Calculated properties

ZrSnS2Se2, freestanding sheet, -1% biaxial strain in its plane by PET-MAD-S 1.6 (machine-learned potential) -> energy difference ΔE with respect to the unstrained lattice 2.153 meV per atom, mean normal membrane stress (tension positive) -0.853 N/m
In3N2As (Imm2), -2% biaxial strain in the (001) plane by SevenNet-l3i5 (machine-learned potential) -> energy difference ΔE with respect to the unstrained lattice 4.112 meV per atom, direction-averaged in-plane stress σip (positive for tension) -1.703 GPa
VHf2NbC4 (Pmmm), -3% biaxial strain in the (001) plane by r²SCAN (remark: doubtful) -> energy difference ΔE with respect to the unstrained lattice 41.07 meV per atom
Fe5Ni2 (C2/m), +2.4% biaxial strain in the (001) plane, other dimensions held by GGA-PBE (remark: doubtful) -> energy difference ΔE with respect to the unstrained lattice 16.31 meV per atom
ZrVSe4 (Pc), -3.6% biaxial strain in the (001) plane by SevenNet-0 (machine-learned potential) -> energy difference ΔE with respect to the unstrained lattice 20.71 meV per atom, direction-averaged in-plane stress σip (positive for tension) -4.242 GPa
magnesium orthosilicate (P-3m1), +1.5% biaxial strain in the (10-10) plane by GGA-PBEsol -> energy difference ΔE with respect to the unstrained lattice 3.749 meV per atom, direction-averaged in-plane stress σip (positive for tension) 3.786 GPa
Ba2ZnTeO6 (Fm-3m), +1% biaxial strain in the (001) plane by GGA-PBE -> energy difference ΔE with respect to the unstrained lattice 0.902 meV per atom, direction-averaged in-plane stress σip (positive for tension) 0.994 GPa
Ge2SSe (Pmn21), -1.2% biaxial strain in the (010) plane by rev-vdW-DF2 -> energy difference ΔE with respect to the unstrained lattice 2.132 meV per atom, direction-averaged in-plane stress σip (positive for tension) -1.270 GPa
Li2BeSiO4 (Pc), +2.25% uniaxial strain along [010] by optB88-vdW -> energy difference ΔE with respect to the unstrained lattice 1.898 meV per atom, uniaxial stress (tension positive) 2.856 GPa
LaBiAl2O6 (I-42m), +1.5% biaxial strain in the (001) plane, other dimensions held by CHGNet 0.3.0 (machine-learned potential) -> energy difference ΔE with respect to the unstrained lattice 5.605 meV per atom, direction-averaged in-plane stress σip (positive for tension) 5.221 GPa
germanium selenide, freestanding sheet, -0.8% uniaxial strain in its plane, at right angles to a shortest lattice vector by LAK -> energy difference ΔE with respect to the unstrained lattice 0.449 meV per atom, σ2D (uniaxial, tensile positive) -0.292 N/m
SnGe (Imm2), -2% uniaxial strain along [010] by MACE-MPA-0 (machine-learned potential) -> energy difference ΔE with respect to the unstrained lattice 1.777 meV per atom, uniaxial stress (tension positive) -1.000 GPa
Mo2CoS4 (C2/m), +1% biaxial strain in the (010) plane by PET-OMat-S (machine-learned potential) -> energy difference ΔE with respect to the unstrained lattice 1.889 meV per atom, direction-averaged in-plane stress σip (positive for tension) 1.960 GPa
Nb2V2CN3 (Imm2), +3% uniaxial strain along [001] by PET-MAD-S 1.6 (machine-learned potential) -> energy difference ΔE with respect to the unstrained lattice 13.55 meV per atom, uniaxial stress (tension positive) 14.47 GPa
iron selenide, freestanding sheet, +3% biaxial strain in its plane by PET-OMat-S (machine-learned potential) -> energy difference ΔE with respect to the unstrained lattice 10.87 meV per atom, mean normal membrane stress (tension positive) 1.607 N/m
marcasite FeS2 (Pnnm), +3% biaxial strain in the (001) plane, other dimensions held by LDA -> energy difference ΔE with respect to the unstrained lattice 28.88 meV per atom, direction-averaged in-plane stress σip (positive for tension) 11.67 GPa